{"formula": "lithium hexafluorophosphate", "sg": "Fm3̄m", "case": "(110) face, 12.9 Å thick", "xc": "EV93", "ionization energy [eV]": 8.79}
{"formula": "ordered HfS₁.₅Te₀.₅", "case": "freestanding sheet", "xc": "optB88-vdW", "remark": "doubtful", "ionization energy [eV]": 5.29}
{"formula": "CuHg₂BS₄", "sg": "I4̄", "case": "(100) face, 10.9 Å thick", "xc": "r2SCAN+rVV10", "ionization energy [eV]": 5.79}
{"formula": "MgSn₃O₄", "sg": "C2/m", "case": "freestanding sheet, number of layers: 1", "xc": "MVS", "ionization energy [eV]": 5.49}
{"formula": "GaAlBAs₃", "sg": "Cm", "case": "(010) face, 7.5 Å thick", "xc": "WC", "ionization energy [eV]": 4.99}
{"formula": "K3OBr", "sg": "P4/mbm", "case": "(100) surface, 10.9 Å film", "xc": "mBEEF", "ionization energy [eV]": 1.83}
{"formula": "Ge2SeTe", "sg": "R3m", "case": "(11-20) surface, 8.2 Å film", "xc": "SCAN", "ionization energy [eV]": 4.95}
{"formula": "Pb2SnS3", "case": "(100) film, about 8 Å thick ({110} on the underlying cubic axes), with Hg for the outermost Pb", "xc": "HISS+SOC", "ionization energy [eV]": 5.57}
{"formula": "rubidium tetrabromoaurate(III)", "sg": "P2₁/c", "case": "(001) face, 13.1 Å thick", "xc": "DFT-HSE06", "ionization energy [eV]": 7.49}
{"formula": "ordered Rb₀.₂K₀.₈F", "case": "film with its surfaces parallel to the (110) planes, ~11 Å slab cut parallel to {321} of the cubic parent structure, with Cs occupying the outermost K sites", "xc": "DFT-HSE06", "ionization energy [eV]": 6.53}
{"formula": "HfZrTiS₆", "case": "Cl replacing S (Cl_S) (next to 2 Hf and 1 Zr) in a sheet, dopant: Cl, 3.33%", "xc": "TM", "ionization energy [eV]": 5.45}
{"formula": "Sr3Si2As4", "sg": "C2/c", "case": "(001) surface, 6.2 Å film", "xc": "mBEEF", "ionization energy [eV]": 4.49}